Crystal  Space group  Case  Theory  Remark  Result
c-BN  -  Si–H defect pair (Si_B–H_i), charge 0, atom: B with 4 N at 1.57 to 1.60 Å, 1.6 Å from the defect  r2SCAN ΔSCF  such values missed their lab check, which had only other elements  B 1s XPS chemical shift relative to the defect-free host 0.25 eV; initial-state component of the boron 1s XPS chemical shift, referenced to the defect-free host 0.37 eV; final-state contribution to the B 1s core-level shift relative to the perfect crystal -0.12 eV
am-SiO2 with a surface concentration of 4.1 Si-CH3 moieties per nm²  -  B atom (in BCl2; bonded to 2 Cl, and to C of the surface) of reacted BCl3 (split into CH3BCl2 (with CH3 from the slab, with no bond to the surface) and Cl (on Si)), θ = 0.69 nm⁻²  r2SCAN ΔSCF on r2SCAN+rVV10 geometries  not checked against measurements; one small patch, and a learned potential made the glass; other products may be lower  ΔBE(B 1s) vs. gas-phase BCl3 (reference B bonded to 3 Cl) -2.30 eV; initial-state contribution to the boron 1s chemical shift from boron with 3 bonded chlorine neighbours in BCl3 vapour -1.92 eV; screening term in ΔEB(B 1s) relative to B bound to 3 Cl in BCl3(g) -0.38 eV
amorphous Al2O3 with 7.2 OH per nm²  -  B atom (bonded to 3 F, and to O of the surface) of intact adsorbed BF3, coverage 0.90 per nm²  r2SCAN ΔSCF on r2SCAN+rVV10 geometries  not checked against measurements; one small patch, and a learned potential made the glass; the surface is metastable, as it has a lower form; a bond of the surface opens  ΔBE(B 1s) vs. gas-phase BF3 (reference B bonded to 3 F) -3.22 eV; initial-state contribution to the boron 1s chemical shift from boron with 3 bonded fluorine neighbours in BF3 vapour -1.27 eV; screening term in ΔEB(B 1s) relative to B bound to 3 F in BF3(g) -1.95 eV
4H-SiC  P63mc  interstitial B, 4H polytype, charge +3, atom: B with 4 C at 1.74 Å and 6 Si at 2.30 to 2.31 Å, part of the defect  r2SCAN ΔSCF  such values missed their lab check, which had only other elements  B 1s core-level binding energy shift relative to substitutional B on the Si site in charge state -1 4.81 eV; initial-state contribution to the B 1s core-level shift relative to substitutional B on the Si site in charge state -1 4.92 eV; core-hole screening contribution to the B 1s binding-energy shift with respect to substitutional B_Si with charge -1 -0.11 eV
unpassivated silicon (100) in the p(2×2) tilted-dimer structure  -  B atom (in C2H6B; bonded to 2 C, and to Si of the surface) of reacted BMe3 (split into C2H6B (on Si) and CH3 (on Si)), θ = 0.85 nm⁻²  r2SCAN ΔSCF on r2SCAN+rVV10 geometries  not checked against measurements; other products may be lower; less sure, as electrons probably drifted into a level that the hole pulls down  core-level B 1s binding-energy shift (relative to B bonded to 3 C in gaseous BMe3) -1.62 eV; final-state (screening) part of the B 1s shift (relative to B bonded to 3 C in gaseous BMe3) -3.00 eV